Simulation summary

- InN (0001̄) surface, 2×2, In adatoms, otherwise adsorbate-free, reaction HCl(g) → Cl* + H* (dissociative adsorption; Cl goes to the In adatom and H to the N rest atom) at an adatom and the nearest rest atom (bare In and bare N), A = 1.30 nm² per surface cell: r2SCAN+rVV10 ZPE contribution to the overall reaction energy, from the separated reactants to the product 0.16 eV
- a free-standing (110) film of 6 cation layers cut from rutile (P42/mnm) TiO2, 2×1 cell, bare, doped with 1 La for Ti and 1 interstitial H per 38 Å² cell, dopants in the outermost cation layer: r2SCAN on r2SCAN+rVV10 geometries (remark: not checked against measurements) solution energy (taking up hexagonal La2O3 and H2O and giving off rutile TiO2) -0.203 eV per La, change in the vacuum level difference across the slab relative to the undoped slab (surface closer to the dopants minus surface farther away) -2.72 eV
- amorphous Ga-Zn-O with Ga:Zn = 2:1, H atom (neighbours Ga at 1.59 Å (which has 3 O), Zn at 1.92 Å (3 O); nearest O at 2.46 and 2.69 Å) at an O vacancy holding one H (charge +1; as H on metal; the missing O was bonded to 2 Ga and 1 Zn; nearest metals Ga at 1.9 Å, Zn at 2.0 Å, Ga at 2.5 Å, Ga at 2.5 Å and Zn at 3.5 Å): LAK on r2SCAN geometries (remark: such values missed their lab check, which had only other elements; a learned potential made the glass; includes a lasting rearrangement of the glass) ²H C_Q 0.074 MHz, quadrupole asymmetry parameter η 0.21
- CHNH₂* → CNH₂* + H* on the Si-terminated Mo₅Si₃(110) surface: harmonic transition-state theory on optB88-vdW//rev-vdW-DF2 (remark: the same calculation in rev-vdW-DF2 missed its lab check on barriers) decadic logarithm of the forward rate coefficient in s⁻¹ at 200 °C 8.7, decadic logarithm of the forward rate coefficient in s⁻¹ at 300 °C 9.7, decadic logarithm of the forward rate coefficient in s⁻¹ at 400 °C 10.4, log10 of the backward rate constant in site⁻¹ s⁻¹ at 300 °C and unit coverages 3.7
- reaction HF* → F* + H* on Ru/Si-terminated CsCl-type RuSi(110) precovered with 10.3 F per nm², in-plane cell area 0.97 nm²: optB88-vdW//rev-vdW-DF2 (remark: the same calculation in rev-vdW-DF2 missed its lab check on clean surfaces' barriers; the layer has a lower arrangement that the search missed; the barrier may be too high, as the path starts above the reactants' lowest state; the surface itself rearranges; counts from the reactant's rearranged layer; the top may be too high, as its layer is in a higher form than the reactant's; the search may have missed a lower arrangement of the layer; may include a further rebuilding of the surface; the layer is metastable; a lower path, on which other bonds change too, may exist; it binds differently on the clean surface) ΔE_a,app (covered − clean), with gas-phase reference states 0.69 eV
- beta-Si₃N₄ in No. 176, Tc_{Si} defect, spin magnetic moments of 1 and 0 μB in charge states -2 and -3, respectively, metastable in charge state -3: r2SCAN (remark: one charge is never the lowest (negative U); a lower electronic state was found; one charge would lose its carrier to a band; such values missed their lab check) Franck–Condon relaxation energy in charge state -2 after a vertical transition from charge state -3 0.87 eV, dimensionless Huang–Rhys coupling constant S for the defect relaxing in charge state -2 from its charge -3 geometry 30, effective vibrational energy ħΩ of the charge -2 state along the -2/-3 configuration coordinate 23 meV, Franck–Condon relaxation energy in charge state -3 after a vertical transition from charge state -2 0.87 eV, dimensionless Huang–Rhys coupling constant S for the defect relaxing in charge state -3 from its charge -2 geometry 24, effective vibrational energy ħΩ of the charge -3 state along the -2/-3 configuration coordinate 29 meV
- hydroxylated α-Al₂O₃ (0001) facet with bridge-bonded OH at a surface concentration of 15.3/nm², S atom (in a molecule with no bond to the surface; bonded to H and C; accepting an H bond from O, donating an H bond to O) of intact adsorbed HexSH, coverage 0.73 × 10¹⁴ cm⁻²: r2SCAN ΔSCF on r2SCAN+rVV10 geometries (remark: its lab check passed, but had no case like this) S 2p3/2 core-level binding energy (CLBE, from the surface's pre-adsorption vacuum level, aligned to one measured peak) 167.57 eV
- hydrogen interstitial (H_i) in the vicinity of the SiO₂–4H-SiC(112̄0) interface, 1.5 Å deep in the 4H-SiC at interface 1, +1 charge state bonded to 1 C + 1 Si, -1 charge state bonded to 2 Si: HSE06 (remark: one site in one model) net spin moment of the cell at charge +1 0.00 μB, shortest bond length of the H atom, to C, charge state +1 1.084 angstrom, IAO charge of the H atom, charge state +1 0.11 e
- amorphous In-Zn-O with In:Zn = 1:3, Zn atom (neighbours O at 1.94, 2.00 and 2.04 Å; H at 1.58 Å; nearest metal Zn at 2.95 Å; 1.58 Å from the defect) at interstitial H (charge -1; as H on metal; nearest metals Zn at 1.6 Å, In at 1.9 Å, Zn at 2.4 Å, Zn at 3.1 Å and Zn at 3.4 Å): r2SCAN (remark: not checked against measurements; a learned potential made the glass; usually not the lowest form at this charge; without the cell's charged background, about 0.2 eV higher per unit of positive charge; with the core hole its sign may differ) initial-state chemical shift of the Zn 1s binding energy from its mean in the defect-free film 0.42 eV, Zn 1s BE shift (initial state only, same atom, defective minus pristine) 0.59 eV
- La substituting for Ru in amorphous Ru₇₀Ta₃₀, avg. over sites: r2SCAN (remark: not checked against measurements; a learned potential made the glass; some hops differ from the host atom's; only 1 site gave a value; sites were chosen for an easy hop of the host's atom) solute–vacancy binding energy for an adjacent Ru vacancy (positive = attraction) 2.49 eV
- bare non-crystalline InGaZnO₄, recoil ejection of O from the surface, O atom 0.38 Å below the topmost atom, with 2 O-Ga bonds to the surface, recoil along the outward surface normal, 1.16 nm² cell, 0 K: r2SCAN molecular dynamics (remark: not checked against measurements; a learned potential made the glass; from the kinematics of one elastic head-on hit from behind, so not a sputtering threshold) He ion energy at which the maximum energy transfer equals the threshold recoil energy 11.0 eV, Ne ion energy at which the maximum energy transfer equals the threshold recoil energy 7.14 eV, Ar ion energy at which the maximum energy transfer equals the threshold recoil energy 8.63 eV, Kr ion energy at which the maximum energy transfer equals the threshold recoil energy 13.1 eV, Xe ion energy at which the maximum energy transfer equals the threshold recoil energy 18.2 eV, electron beam energy at the knock-on threshold 49.0 keV
- α-cristobalite SiO₂(101) surface with 4.9 single silanol groups per nm², N atom (in C7H13N2Zr; bonded to 2 C and Zr) of the adsorbed product of the step O-Zr(C5H5)(NMe2)2* + NH3 → O-Zr(C5H5)(NH2)(NMe2)* + HNMe2 (earlier: ZrCp(NMe2)3 binds at O-H and loses NMe2 as HNMe2), coverage 0.61 × 10¹⁴ cm⁻²: PBEsol ΔSCF on r2SCAN+rVV10 geometries (remark: not checked against measurements; the product may have lower forms) ΔE_B(N 1s) referenced to the mean of 3 N atoms bonded to 2 C and Zr in gas-phase CpZr(NMe2)3 0.65 eV
- monoclinic HfO2 in P21/c, Ba on Hf's site next to W on Hf's site, in its lowest form at each charge: r2SCAN (remark: not checked against measurements) V_rel (q = 0) 17.1 Å³, biaxial strain coefficient of the formation energy, (001) plane, tensile strain positive, charge state q = 0 -254 meV/%, dE_f/dε (uniaxial stress ∥ [100], tensile ε > 0, q = 0) -120 meV/%
- pristine Ir(111), band of the symmetric Ir-Si stretch of SiH bonded to three Ir (one mode per cell) at the reacting site after the step SiH3* → SiH2* + H* (earlier: SiH4 dissociates at its bond to H), in-plane cell area of 1.0 nm²: PBEsol (remark: such values missed their lab check in r2SCAN+rVV10; one H had left the Si atom beforehand, which the equation doesn't show; the product may have lower forms) harmonic wavenumber 451 cm-1
- m-ZrO₂, nearest-neighbor Si_{Zr}–Cl_{O} pair, defect charge +1, O site with CN = 3, C1 point symmetry: PBEsol at r2SCAN's lattice interatomic distance d_Si–O from the defect Si, averaged over 2 adjacent O atoms 1.749 angstrom
- graphite(0001), one impact of a neutral 80 eV Ar atom, incident along the normal, aimed at a point 0.1 Å from the middle of the widest gap between the top atoms, on a line that passes 1.32 Å from C at the top and 1.36 Å from C at the top, slab at 0 K, depths below the host's highest atom, negative above it: r2SCAN molecular dynamics (remark: one trajectory, not a mean) E_kin of the slab at 20.2 fs 17.52 eV, E_kin of the slab at 26.8 fs 22.65 eV, E_kin of the slab at 149 fs 22.78 eV, E_kin of the slab at 324 fs 26.17 eV, E_kin of the slab at 506.3 fs 34.03 eV, E_kin of the slab at 699.1 fs 32.53 eV
- wurtzite GaN, K_{Ga} defect, charge -1, spin 1/2, about Cs symmetry, nucleus: N with 4 Ga at 1.93 to 1.96 Å, 2.81 Å from the atom with the most spin, mean of 2 alike: r2SCAN on HSE06 geometries (remark: in a test radical the isotropic part was over 25% off the all-electron value) isotropic hyperfine parameter A_iso of ¹⁴N 5.45 MHz, ¹⁴N anisotropic hyperfine constant b (A∥ = a + 2b) 2.59 MHz
- α-Ge, Cd_{Ge} defect, at the measured lattice, charge 0, spin 1, about C3v symmetry, nucleus: Ge with 3 Ge at 2.41 to 2.44 Å and 1 Cd at 2.57 Å, with the most spin, mean of 3 alike: DD-PBE0 on HSE06 geometries (remark: probably depends on the cell's size; sensitive to the k-mesh) local spin population from Voronoi analysis 0.140 electrons
- W in No. 229, ordered alloy with Te substituting for 1 of 16 W atoms, neutral W₁₅Te supercell, space group Pm-3m, uniaxial tension along [100], transverse stresses relaxed: r2SCAN true stress in tension at 15% strain 24.8 GPa, true stress in tension at 16.2% strain 24.5 GPa, true stress in tension at 17.5% strain 23.5 GPa
- GaF₃(011̄2) surface at a six-coordinate site, reaction Ga* + 3 F* + 2 Hacac(g) → Ga vacancy + GaF(acac)2(g) + 2 HF(g) at a top Ga atom (originally bonded to 6 F), surface area of 2.01 nm² per cell: HSE06-D3(BJ)//r2SCAN+rVV10 (remark: r2SCAN+rVV10 missed its lab check on which materials etch) ΔE_rxn per atom removed (overall reaction) 3.05 eV
- c-BN:Ge (F-43m) with Ge_B on 1.56% of B sites, 1.3×10²¹ cm⁻³, non-SOC calculation, ordered array of neutral impurities, host at its undoped r2SCAN lattice constants: r2SCAN (remark: not checked against measurements) E_F − E_C (undoped host with the same number of electrons in jellium) 0.481 eV
- [Zr(C₈H₄O₄)(OH)₂(H₂O)₃](aq), capped octahedral, singlet, ligand bound by 2 carboxyl O; ligand, in any protonation state: phthalate: B3LYP-D4/C-PCM with no outer waters shortest Zr–O(carboxyl) bond length 2.141 angstrom, longest Zr–O(carboxyl) bond length 2.207 angstrom, zirconium–hydroxide bond length 2.007 angstrom, Zr–O(water) bond distance 2.333 angstrom
- ordered GeSe₀.₇₅S₀.₂₅ in No. 2, Liᵢ defect, ordered structure, atoms exchanged with the bulk elements: HSE06 (remark: a lower state may be missing; not checked against measurements) defect formation enthalpy with the Fermi energy at midgap -0.79 eV, ground-state defect charge for E_F − E_V = E_g/2 1 e, E_f(q = +1, E_F = E_VBM) -1.52 eV
- B substituting for Si at the coincidence interface of C54 TiSi2(001) with bcc Ta(110), one solute atom per 1.18 nm², matched at 6:15 surface cells, rotated by 10.7°, Ta strained by 1.6% and 0.2%, with a the shortest axis and c the longest: r2SCAN (remark: this method missed its lab check; an idealized interface, with no sites tried inside the Ta; may depend strongly on the coverage; the conductor would break within itself first) change in Griffith work of interfacial separation per solute atom (Rice-Wang, negative if embrittling), solute on the tantalum fracture surface 0.17 eV, solute-induced change in work of separation, with the solute on the Ta side after fracture 0.02 J/m^2